| crystal | system | theory | remark | log10 of the net rate per site in s⁻¹ at 150 °C, for this reaction in the absence of competing ones | log10 of the net rate per site in s⁻¹ at 250 °C, for this reaction in the absence of competing ones | log10 of the net rate per site in s⁻¹ at 350 °C, for this reaction in the absence of competing ones |
|---|---|---|---|---|---|---|
| clean W(110) | reaction Hf(NMe2)4 → C8H23HfN4* + H* (by C-H scission; Hf(NMe2)4 = tetrakis(dimethylamido)hafnium) at a full inhibitor layer of 1,3-diisopropylimidazol-2-ylidene (bound by IiPr → C9H15N2* + ½ H2; 1.3 per nm²), less one molecule per cell,, 1.48 nm² cell, gas at 10 Pa | transition-state theory on r²SCAN+rVV10 | not checked against measurements; an unconfirmed saddle; with estimated vibrations | 4.1 | 4.1 | 4.0 |